When BaAgGa [P4/nmm] is calculated with GGA-PBEsol (remark: without LO-TO splitting), the ω_max(Γ) is 150 cm⁻¹.
We ran r2SCAN+D3(BJ) on BiOI [C2/m] (remark: without LO-TO splitting) and found that its ω_max(Γ) is 522 cm⁻¹.